Simulation summary

When C<sub>14</sub>H<sub>4</sub>Te<sub>12</sub> in P-1, no. 2 is calculated with r2SCAN+rVV10 (remark: doubtful: it includes the strain energy of another functional's geometry), the formation energy from the elements is 0.65 eV atom⁻¹.
We ran rMS-RPBEl on Hf<sub>4</sub>InC<sub>2</sub>Sb in P-6m2, no. 187 and found that its formation energy from the elements is -0.79 eV atom⁻¹.
When Ba<sub>5</sub>Se<sub>2</sub>S<sub>2</sub>Te in Immm, no. 71 is calculated with LDA (remark: doubtful: it includes the strain energy of another functional's geometry), the formation energy from the elements is -2.17 eV atom⁻¹.
We ran MACE-MPA-0 (machine-learned potential) on Si<sub>2</sub>CSn in Ama2, no. 40 and found that its formation energy from the elements is 0.31 eV atom⁻¹.
When TaRh2Al5 in I4/mmm is calculated with TPSS (remark: doubtful: it includes the strain energy of another functional's geometry), the formation energy from the elements is -0.65 eV atom⁻¹.
When ZrO2 in Pca21 is calculated with LDA (remark: doubtful: it includes the strain energy of another functional's geometry), the formation energy from the elements is -3.83 eV atom⁻¹. Experiment gives ZrO2 (phase not stated) a formation enthalpy of -1101 kJ/mol (298 K).
When MoCo<sub>3</sub>Si<sub>5</sub> in P3m1, no. 156 is calculated with r2SCAN, the formation energy from the elements is -0.36 eV atom⁻¹.
When NiPbCl6 in R-3 is calculated with SCAN (remark: doubtful: it includes the strain energy of another functional's geometry), the formation energy from the elements is -0.83 eV atom⁻¹.
When Y<sub>3</sub>PBi<sub>2</sub> in P-3m1, no. 164 is calculated with r2SCAN, the formation energy from the elements is -1.35 eV atom⁻¹.
We ran LDA on IrAl2BiO8 in Cmmm (remark: doubtful: it includes the strain energy of another functional's geometry) and found that its formation energy from the elements is -2.04 eV atom⁻¹.
We ran r2SCAN on Ca<sub>4</sub>GaTaO<sub>8</sub> in Cmmm, no. 65 and found that its formation energy from the elements is -3.06 eV atom⁻¹.
We ran LDA on C<sub>14</sub>H<sub>10</sub>As<sub>4</sub> in P-1, no. 2 (remark: doubtful: it includes the strain energy of another functional's geometry) and found that its formation energy from the elements is 0.17 eV atom⁻¹.
We ran PET-OMat-S (machine-learned potential) on Co<sub>2</sub>Ni<sub>7</sub> in P-31m, no. 162 and found that its formation energy from the elements is 0.00 eV atom⁻¹.
When HfSiC2 in P3m1 is calculated with PET-OMat-S (machine-learned potential), the formation energy from the elements is -0.09 eV atom⁻¹.
When Sn<sub>3</sub>S<sub>2</sub>Se<sub>4</sub> in P3m1, no. 156 is calculated with rev-vdW-DF2, the formation energy from the elements is -0.39 eV atom⁻¹.
We ran MACE-MPA-0 (machine-learned potential) on Zr<sub>4</sub>AlN<sub>5</sub> in R-3m, no. 166 and found that its formation energy from the elements is -1.54 eV atom⁻¹.
We ran RPA@PBEsol on CoNi in R-3m (remark: doubtful: it includes the strain energy of another functional's geometry) and found that its formation energy from the elements is -0.03 eV atom⁻¹.
When BaSrZn<sub>6</sub>In in P-3m1, no. 164 (ordered, space group P-3m1, 0% unlike pairs) is calculated with PET-OMat-S (machine-learned potential), the formation energy from the elements is -0.21 eV atom⁻¹.
When Ag<sub>7</sub>Sn in Fmmm, no. 69 is calculated with LDA, the formation energy from the elements is -0.01 eV atom⁻¹.
We ran LDA on Zr<sub>2</sub>AuAl in I4/mmm, no. 139 and found that its formation energy from the elements is -0.56 eV atom⁻¹.
When MoIrSi in Pnma is calculated with r2SCAN, the formation energy from the elements is -0.54 eV atom⁻¹.
When WRh<sub>3</sub> in I4/mmm, no. 139 is calculated with PET-MAD-S 1.6 (machine-learned potential), the formation energy from the elements is -0.22 eV atom⁻¹.
When SrRh2S6 in P-31m is calculated with r2SCAN, the formation energy from the elements is -0.63 eV atom⁻¹.
We ran WC on Cd<sub>2</sub>HgZnS<sub>4</sub> in P1, no. 1 and found that its formation energy from the elements is -0.67 eV atom⁻¹.